r²SCAN run on Ru at the Rh(111)/TaN(0001) coincidence interface with Ta-terminated WC-type TaN, one impurity atom per 1.00 nm², near-coincidence match of 16:13 surface cells, in-plane rotation 13.9°, misfit accommodated by straining TaN 1.5% and 1.5% (remark: not checked against measurements; an idealized interface, with no sites tried inside the TaN; the host has moments that may be an artifact; the conductor would break within itself first) finished: surface segregation energy, substitutional solute in bulk Rh to the TaN fracture surface, negative if bound = -0.50 eV